Calculated properties

an O vacancy near the interface of SiO2 on Si(110), 2.6 Å into the amorphous SiO2 from interface 1, total charge 0, reaction: Si-Si + H2 → Si-H + H-Si by RPBE + transition-state theory with a kT/h prefactor (remark: one path at one site in one model; may include a change elsewhere in the stack; not checked against measurements) → log10 of the zero-point-corrected forward rate per second (at 125 °C) -15.2, log10 of the zero-point-corrected forward rate per second (at 400 °C) -3.5, log10 of the zero-point-corrected reverse rate per second (at 125 °C) -18.2, log10 of the zero-point-corrected reverse rate per second (at 400 °C) -5.3